crystal	symmetry	system	functional	Eg,dir − Eg (PBEsol-1/2, O 2p and Zn 3d corrected) [eV]
orthorhombic lithium zinc gallium oxide LiZnGaO₃	C222	shells: O 2p Zn 3d	PBEsol-1/2 on O 2p and Zn 3d	0.00